Simulation summary

| crystal | symmetry | theory | result |
|---|---|---|---|
| cubic SnRuMnNb | F-43m | r2SCAN meta-GGA | largest spin moment within a sphere 3.47 μB |
| CaV2O6 | P-31m | r2SCAN meta-GGA | volume 11.7 Å³/atom |
| orthorhombic Ni6Zr5Mg | Immm | r2SCAN meta-GGA | nearest neighbours (Zr–Ni) 2.64 Å; nearest neighbours (Mg–Ni) 2.90 Å |
| Ca11GaSb9 | Iba2 | r²SCAN+rVV10 shifted to the HSE06 gap | calculated onset above band gap 0.18 eV; onset of direct absorption at 10 per μm 1.83 eV; direct absorption at 589 nm 28 per μm; efficiency of an ideal solar cell 0.5 μm thick by direct absorption 28.3 % |
| rhombohedral V3Tl2NaF12 | R-3m | r²SCAN+U | mean spins with what they induce (V) 2 μB |
| rhombohedral Bi3CeK3S8 | R-3m | r²SCAN+rVV10 | formation energy -1.15 eV/atom |
| Ga4HCl6 | Pmn21 | r²SCAN+rVV10 | electron density of states mass 2.0 m_e; effective density of conduction states at 300 K 7.3e+19 per cm³; distance to the next conduction band 0.01 eV; hole mass 4.0 m_e; hole density of states mass 5.9 m_e; effective density of valence states at 300 K 3.6e+20 per cm³ |
| tetragonal AuRuBaP | P4/nmm | r2SCAN meta-GGA | wavelength (dip in reflectance) 460 nm; reflectance (dip in reflectance) 32 % |